Computed values

VB2 [P6/mmm], on the lattice of TiB2; BLYP; density of electronic states g(E) within roughly 0.2 eV on either side of the Fermi level: 0.613 states/eV per atom; mean Fermi velocity ⟨vF⟩: 3.722 10⁵ m/s
La₂AgInSb₄ [P4̄m2, no. 115], at p = 3 GPa; DFT (PBEsol); density of electronic states g(E) within roughly 0.2 eV on either side of the Fermi level: 0.457 states/eV per atom
InGaAsSb [R3m, no. 160], ε_biax = +2.4% in the (0001) plane; PBE+D3(BJ); density of electronic states g(E) within roughly 0.2 eV on either side of the Fermi level: 0.107 states/eV per atom; strain energy per atom: 9.225 meV atom⁻¹; avg. in-plane stress (+ = tension): 2.085 GPa
PbGe [F4̄3m, no. 216]; r2SCAN+rVV10; density of electronic states g(E) within roughly 0.2 eV on either side of the Fermi level: 0.138 states/eV per atom